First-principles data

Stillinger-Weber (force field) run on CdHgSSe (P3m1), +1.6% axial strain in the [0001] direction (remark: without LO-TO splitting) finished: top optical phonon = 341 cm-1
PET-OMat-S (machine-learned potential) run on PtFeCo3Ni3 intermetallic (P4mm), (001) plane strained biaxially by -0.5% finished: energy relative to the unstrained cell = 0.456 meV/atom, mean in-plane stress, positive in tension = -1.274 GPa
DFT-PBEsol run on CuPt-ordered InGaP2 (R3m) finished: theoretical band gap = 0.66 eV; vs expt.: band gap 1.85 eV (CuPt-ordered, 298 K, ordered alloy, smallest gap observed)
MS2 run on strontium palladium zinc silicide Sr2PdZnSi6 (Cm), at p = 15 GPa finished: theoretical band gap = 0.00 eV
PET-OMat-S+D3(BJ) (machine-learned potential) run on 6H-SiC, (0001) plane strained biaxially by -1% finished: energy relative to the unstrained cell = 3.974 meV/atom, mean in-plane stress, positive in tension = -6.309 GPa
rev-vdW-DF2 run on Ge2SbAsTe5 (P3m1) finished: volume = 28.8 Å³/atom
r²SCAN+rVV10 run on Al2AsSb (R3m), -4.5% uniaxial strain along [0001] finished: theoretical band gap = 0.79 eV
HSE06@PBE run on cesium palladium chloride Cs2PdCl4 (P4/mmm) finished: theoretical smallest direct gap = 3.312 eV